First-principles data

Within HSE06, a tetragonal W8Mo(110) slab (I4/mmm) (6.7 Å film) (remark: doubtful: it includes the strain energy of another functional's geometry) is found to have an E_surf of 3.88 J/m^2.

Within PBEsol, the (010) surface of Zn5S2SeTe2 (Cm) (4.0 Å film) is found to have an E_surf of 0.30 J/m^2.

Within HISS, a monoclinic VAlO3(100) slab (P21/m) (9.8 Å film) (remark: not the ground state; doubtful: it includes the strain energy of another functional's geometry) is found to have an E_surf of 1.70 J/m^2.

Within HISS, a monoclinic In2S3(100) slab (P21/m) (12.4 Å film) (remark: doubtful: it includes the strain energy of another functional's geometry) is found to have an E_surf of 0.33 J/m^2.

Within SevenNet-0 (machine-learned potential), an orthorhombic BiGaO3(001) slab (Pnma) (10.8 Å film) (remark: doubtful: the cells may differ in a second way, such as a distortion that only some of them made, so their differences needn't come from the stated change) is found to have an E_surf of 0.41 J/m^2.

Within PET-OMat-S (machine-learned potential), an orthorhombic ScRh6Ga5(010) slab (Cmmm) (19.2 Å film) is found to have an E_surf of 1.22 J/m^2.

a tetragonal Fe5WSi4(110) slab (P4/mmm) (5.8 Å film) was studied in MACE-MPA-0 (machine-learned potential), where its E_surf equals 2.06 J/m^2.

a monoclinic TiMnO4(001) slab (P2/c) (9.7 Å film) was studied in SevenNet-0 (machine-learned potential) (remark: not the ground state), where its E_surf equals 0.80 J/m^2.

an orthorhombic Cs3AgF4(100) slab (Immm) (10.1 Å film) was studied in r²SCAN, where its E_surf equals 0.35 J/m^2.

Within PBEsol, an orthorhombic Ca2MnO4(010) slab (Pbam) (9.2 Å film) is found to have an E_surf of 1.61 J/m^2.

The (100) surface of CrFe3Ir4 (I4/mmm) (5.6 Å film) was studied in PBEsol (remark: doubtful), where its E_surf equals 3.24 J/m^2.

Within r²SCAN, an orthorhombic Ti5Nb(110) slab (Amm2) (7.8 Å film) is found to have an E_surf of 2.06 J/m^2.

a monoclinic La2YIn3Te6(010) slab (C2/m) (6.7 Å film) was studied in PET-OMat-S (machine-learned potential), where its E_surf equals 0.47 J/m^2.

Within HSEsol, an orthorhombic YTaN2O(110) slab (Pmc21) (12.5 Å film) (remark: doubtful: it includes the strain energy of another functional's geometry) is found to have an E_surf of 1.60 J/m^2.

Within PBEsol, the (10-10) surface of RbAgF2 (R-3m) (11.8 Å film) is found to have an E_surf of 0.26 J/m^2.

a cubic CeAgCd2(110) slab (Fm-3m) (5.0 Å film) was studied in PET-OMat-S (machine-learned potential), where its E_surf equals 0.13 J/m^2.

a trigonal Li2BaSrSb2(11-20) slab (P-3m1) (9.7 Å film) was studied in LDA (remark: doubtful: it includes the strain energy of another functional's geometry), where its E_surf equals 0.66 J/m^2.

a 2H-AlP(11-20) slab (15.4 Å film) was studied in r²SCAN, where its E_surf equals 0.95 J/m^2.

an orthorhombic ZrAuAl2(001) slab (Cmcm) (13.4 Å film) was studied in HISS (remark: doubtful: it includes the strain energy of another functional's geometry), where its E_surf equals 1.82 J/m^2.

Within HSE06, the (11-20) surface of Sc4Au2CuGa (R-3m) (4.7 Å film) (remark: doubtful: it includes the strain energy of another functional's geometry) is found to have an E_surf of 1.26 J/m^2.

Within vdW-DF2, a rhombohedral Sr2YSbO6(11-20) slab (R-3) (11.7 Å film) (remark: doubtful: it includes the strain energy of another functional's geometry) is found to have an E_surf of 1.20 J/m^2.

a tetragonal In2GaTe2Se(100) slab (I4mm) (4.2 Å film) was studied in HISS (remark: doubtful: it includes the strain energy of another functional's geometry), where its E_surf equals 0.13 J/m^2.

Within r2SCAN+rVV10, a tetragonal Co4Cu(110) slab (I4/m) (11.7 Å film) (remark: doubtful: it includes the strain energy of another functional's geometry) is found to have an E_surf of 3.06 J/m^2.

Within r²SCAN, a monoclinic Rb2TiBr4I2(001) slab (C2/m) (12.4 Å film) is found to have an E_surf of 0.07 J/m^2.

Within SevenNet-0 (machine-learned potential), a trigonal Zn3S2Se(10-10) slab (P31m) (11.5 Å film) is found to have an E_surf of 0.35 J/m^2.

Within HSE12s, the (110) surface of AgCuSn (F-43m) (4.3 Å film) (remark: doubtful: it includes the strain energy of another functional's geometry) is found to have an E_surf of 0.79 J/m^2.

Within EAM (force field), an orthorhombic Au5Ag2Al(100) slab (Pbam) (8.4 Å film) is found to have an E_surf of 1.22 J/m^2.

Within HSE06, an orthorhombic RhCu5Al6(010) slab (Cmmm) (6.3 Å film) (remark: doubtful: it includes the strain energy of another functional's geometry) is found to have an E_surf of 1.15 J/m^2.

an orthorhombic Co2Pt(100) slab (Pnma) (10.3 Å film) was studied in MACE-MPA-0 (machine-learned potential), where its E_surf equals 2.35 J/m^2.

a tetragonal Y5PdAl4(110) slab (P4/mmm) (7.5 Å film) was studied in PBEsol, where its E_surf equals 1.32 J/m^2.

Within PET-MAD-S 1.6 (machine-learned potential), the (001) surface of ScNbGe (I4/mmm) (14.8 Å film) is found to have an E_surf of 1.08 J/m^2.

Within r²SCAN, a monoclinic IrPdSi2(010) slab (P21/m) (8.8 Å film) is found to have an E_surf of 1.97 J/m^2.